Calculated properties

| Crystal | Space group | Functional | Remark | Cell volume per atom [A^3/atom] |
|---|---|---|---|---|
| CoCu$_4$Ag$_4$ | I4/mmm | DFT-PBEsol | not the ground state | 13.7 |
| Ni$_4$FeAl$_5$ | P4/mmm | DFT-PBEsol | - | 11.7 |